Computed values

Formula	Symmetry	Theory	Remark	Result
In2AuAg3La2Mg2	C2	DFT (PBEsol)	-	energy of formation -0.39 eV/atom
MoRu3Al2	P4/mmm	HSE06 hybrid DFT	-	volume 13.6 Å³/atom
ZnRh2Ti	Fm-3m	DFT (PBEsol)	-	electron-phonon coupling constant λ 0.072; electrons' mean free path at 300 K 33.84 nm
SrScAs	P4/nmm	MACE-MPA-0 (machine-learned potential)	without LO-TO splitting	top optical phonon 228 cm-1
Zn4AsPN6	Cm	DFT (PBEsol)	-	lowest optical phonon at the zone centre (negative if imaginary) 123.7 cm⁻¹
GeF2	P212121	r2SCAN+rVV10	-	lowest optical phonon at the zone centre (negative if imaginary) 45.18 cm⁻¹
SrSnSe2	R-3m	BEEF-vdW	-	elastic constant C13 30.59 GPa; elastic constant C33 66.61 GPa; elastic constant C44 33.89 GPa; Poisson's ratio (Hill average) 0.252; longitudinal speed of sound in a polycrystal 3.894 km/s; transverse speed of sound in a polycrystal 2.243 km/s
GaNi2Y	R-3m	r2SCAN-L	-	density of states within about 0.2 eV of the Fermi level 0.600 states/eV per atom; mean Fermi velocity 4.962 10⁵ m/s
SrO3	Aea2	DFT (PBEsol)	-	transverse speed of sound in a polycrystal 2.119 km/s; elastic Debye temperature 294.8 K
Ga2CuMg6	P-62m	DFT (PBEsol)	-	density of states within about 0.2 eV of the Fermi level 0.385 states/eV per atom
CdPb3S4	C2/m	DFT (PBEsol)	-	hole mass (harmonic mean over directions) 0.274 m_e; shear modulus (Hill average) 26.24 GPa; Young's modulus (Hill average) 69.07 GPa; Poisson's ratio (Hill average) 0.316; longitudinal speed of sound in a polycrystal 3.627 km/s
BaSr2GaO	P4/mmm	DFT (PBEsol)	-	resistivity times mean free path, ρλ (in the basal plane) 18.39 10⁻¹⁶ Ω m²; resistivity times mean free path, ρλ (along c) 27.68 10⁻¹⁶ Ω m²; Poisson's ratio (Hill average) 0.248; longitudinal speed of sound in a polycrystal 3.908 km/s; transverse speed of sound in a polycrystal 2.262 km/s; elastic Debye temperature 247.6 K